Mo occupying the Al site at the (211) twin boundary in θ-CuAl2, areal solute density 1.36 atoms/nm²
functional: r²SCAN
remark: may include another fault beside the boundary
min. Mo-Al interatomic distance, d_min: 2.59 Å
min. Mo-Cu interatomic distance, d_min: 2.74 Å
Bader charge of the Mo solute: -0.90 e
Δδn (normal expansion, relative to clean GB): 0.02 Å

a layer of atomic F on the Si-terminated IrSi(011) surface, axes b < a < c, 5.1 F atoms/nm²
functional: rev-vdW-DF2
remark: this method missed its lab check on pure metals
E_ads per F atom vs. gas-phase HF − ½ H2, negative when exothermic: -1.57 eV

amorphous In-Ga-Zn-O (In:Ga:Zn = 5:1:6), O atom (neighbours Ga at 1.89 Å (which has 4 O), Zn at 2.01 Å (4 O), Zn at 2.15 Å (3 O), In at 2.21 Å (6 O); 2.66 Å from the defect) at interstitial H (charge -1; as H on metal; nearest metals Zn at 1.6 Å, Zn at 1.7 Å, In at 3.1 Å, In at 3.4 Å and Zn at 3.4 Å)
functional: r²SCAN
remark: not checked against measurements; a learned potential made the glass; usually not the lowest form at this charge; includes a lasting rearrangement of the glass; without the cell's charged background, about 0.2 eV higher per unit of positive charge; with the core hole its sign may differ
initial-state O 1s core-level binding energy shift relative to the O average in the defect-free film: 0.45 eV
initial-state O 1s core-level shift (CLS) from the same atom's binding energy in the pristine structure: 0.54 eV

β-Si3N4 in P63/m, No. 176, Pd-for-Si substitution, charge -1, spin 3/2, about Cs symmetry, nucleus: N with 3 Si at 1.75 Å, 2.94 Å from the atom with the most spin
functional: r²SCAN on HSE06 geometries
remark: the ground state is unsure; in a test radical the isotropic part was over 25% off the all-electron value
isotropic ¹⁴N hfcc: 2.44 MHz
dipolar hyperfine coupling T of ¹⁴N (A∥ = A_iso + 2T): 0.82 MHz

aqueous oxidation of the Ge-H bond of Ge(GeH3)3-H (a germanium cluster model) by H2O2 with HCl, 1 mol dm⁻³ preassociated etchant, 3 further water molecules treated explicitly, oxidation in one elementary step
functional: ωB97M-V/SMD//B3LYP-D4
remark: this method missed its lab check
ΔEel(separated reactants → reactant complex): -25.1 kJ/mol
electronic energy of the transition state relative to the separated reactants (Ge-O forms, H-O forms, Ge-H breaks and O-O breaks): 74.2 kJ/mol
electronic energy ΔE of the product complex referenced to the free reactants: -412.9 kJ/mol

hydroxylated bixbyite In2O3(111), with 3.4 bridging OH per nm², reaction O-H* + SiCl4 → O-SiCl3* + HCl (first ligand exchange), 1.78 nm² cell
functional: rev-vdW-DF2//r²SCAN+rVV10
remark: not checked against measurements
reaction energy with reactants and products at infinite separation: -0.91 eV
ΔE (separated reactants → adsorbed products, before desorption): -1.19 eV
energy required to desorb the gaseous product: 0.28 eV

the reaction Al(iPr-amd)Cl2* → Al(iPr-amd)Cl* + Cl* on Al-terminated NiAl(100), iPr-amd: N,N'-diisopropylacetamidinate
functional: optB88-vdW//rev-vdW-DF2
remark: this method puts whole depositions too far uphill
reaction energy with each species adsorbed separately: -0.45 eV

Si–O bond cleavage in Si(OSiH3)F2-OSiH3 (a cluster model of SiO2) by HF2⁻ in aqueous solution, associative pathway, 4 additional explicit waters, etchant concentration 1 mol/L
functional: ωB97M-V/SMD//B3LYP-D4
remark: this method missed its lab check
free energy of the pre-reaction complex with respect to the isolated reactants at 25 °C: 26.5 kJ/mol
ΔG for forming the first intermediate, an adduct, from the separate reactants at 25 °C: -0.1 kJ/mol
G(TS2) − G(separated reactants) for the Si–F bond-forming and H-transfer step at 25 °C: 23.8 kJ/mol
ΔG(separated reactants → adduct Int2) at 25 °C: -4.8 kJ/mol
G_rel of the 3rd intermediate (adduct, T = 25 °C, zero at isolated reactants): -11.3 kJ/mol
ΔG_TS4 relative to the sum of the isolated reactants (Si-O scission, T = 25 °C): 6.0 kJ/mol

titanium silicide (TiSi2) in Cmcm, No. 63, Pt diffusion by exchange with a vacancy, Si-site substitution plus Si vacancy, a < c < b cell convention
functional: PBEsol on r²SCAN geometries
remark: not checked against measurements
solute–vacancy binding enthalpy at 0 K (positive when the pair is bound): -0.19 eV

a-InGaO (In:Ga = 1:1), O atom (bonded to 4 In; 2.73 Å from the defect) at an O vacancy with one H 2.5 Å away (charge -1; as H on metal; the missing O was bonded to 3 In; the metals nearest to the vacant site are In at 1.6 Å, In at 1.9 Å, In at 2.2 Å, Ga at 3.2 Å and In at 3.5 Å)
functional: r²SCAN
remark: not checked against measurements; a learned potential made the glass; metals trap two of the electrons, and in HSE06 such forms are almost never as stable as charge +1; without the cell's charged background, about 0.2 eV higher per unit of positive charge; with the core hole its sign may differ
initial-state O 1s core-level binding energy shift relative to the O average in the defect-free film: -0.27 eV
initial-state O 1s core-level shift (CLS) from the same atom's binding energy in the pristine structure: -0.20 eV

normal As-As bond close to the interface between Al2O3 and the As-terminated In0.5Ga0.5As(001) surface, 1.2 Å into the In0.5Ga0.5As from interface 1, the upper As-terminated (001) face of In0.5Ga0.5As against Al2O3, total charge 0, reaction: among the atoms of As-As + NH3, a step that breaks As-Al, O-Al and N-H and forms As-H
functional: RPBE + transition-state theory with a kT/h prefactor
remark: one path at one site in one model; a more direct path may be much lower; the reactants have a lower arrangement; not checked against measurements
log10 of the ZPE-corrected forward rate constant in s⁻¹ at 125 °C: 0.7
log10 of the ZPE-corrected forward rate constant in s⁻¹ at 400 °C: 5.9

short-circuited Ru(0001)/Hf0.5Zr0.5O2(111)/Ru(0001) capacitor with a polar Pca2_1 film, 6 cation planes thick, ordered alloy, hcp Ru strained to fit the film, abrupt single-domain model, polarization counted from cubic fluorite, with Zr in place of all the outermost cations at its top interface, polarized away from the top interface
functional: RPBE on r²SCAN+rVV10 geometries
remark: the same calculation in HSE06 missed its lab check
electron Schottky barrier height with polarization pointing away from the interface: 1.64 eV
electron barrier Φe at the interface with positive bound polarization charge: 1.80 eV
Schottky barrier for holes ΦBp (P away from the contact): 2.49 eV
p-type SBH (polarization into the interface): 2.32 eV

SiO2(101) (α-cristobalite, single SiOH: 4.9 nm⁻²), surface O atom (bonded to Si, and to Sb of the adsorbate; 0.4 Å below the adsorbate-free surface's top heavy atom) beside the adsorbed product of the step O-H* + Sb(NMe2)3 → O-Sb(NMe2)2* + HNMe2, coverage 0.61 × 10¹⁴ cm⁻²
functional: HSE06 ΔSCF on r²SCAN+rVV10 geometries
remark: its lab check passed, but had no case like this; the product may have lower forms; less sure, as electrons probably drifted into a level that the hole pulls down
O 1s BE (vs. E_vac of the adsorbate-free surface, one-point calibration to experiment): 536.85 eV
oxygen 1s core-electron binding energy shift (ΔCEBE) from the same level in the substrate: -1.10 eV

K atom dissolved interstitially in amorphous Ni55W45, initially placed in the largest voids and relaxed, averaged over sites
functional: r²SCAN
remark: not checked against measurements; a learned potential made the glass
E_sol (ref. bulk K): 5.51 eV

Si0.5Ge0.5(100) with mixed Si-OH/Ge-H dimer termination, on alternate sides of the row, etch step (*GeH)(*Si)2Si(OH) + HCl(g) → (*GeH)(*Si)SiCl(OH) + *SiH (HCl breaking the Si-Si back bond), site Si initially bonded to O (1.66 Å), Si (2.35 Å), Si (2.37 Å) and Ge (2.47 Å), 1.22 nm² cell
functional: transition-state theory on rev-vdW-DF2//r²SCAN+rVV10
remark: r2SCAN+rVV10 missed its lab check on barriers; a lower path may exist; one random arrangement of the alloy
lg(r/s⁻¹) per free surface site at 25 °C, starting from the gas at a pressure of 1 Torr: -13.4
lg(r/s⁻¹) per free surface site at 250 °C, starting from the gas at a pressure of 1 Torr: -6.5
lg(r/s⁻¹) per free surface site at 600 °C, starting from the gas at a pressure of 1 Torr: -2.7
lg(k/s⁻¹) at 25 °C, reactant already adsorbed: -10.7
lg(k/s⁻¹) at 250 °C, reactant already adsorbed: -0.7
lg(k/s⁻¹) at 600 °C, reactant already adsorbed: 4.6

bare Ta(110), surface Ta atom (bonded to 10 Ta, and to O of the adsorbate; level with the adsorbate-free surface's top heavy atom; one of 5 alike) beside reacted O3 (split into 3 × O (on Ta)), coverage 0.81 per nm²
functional: r²SCAN on r²SCAN+rVV10 geometries
remark: other products may be lower
Bader charge on Ta in the ground state: 0.40 e
net Bader charge of the core-ionized tantalum atom, core-hole charge included: -0.27 e
max–min spread in initial-state Ta 4f7/2 chemical shifts among like atoms: 0.12 eV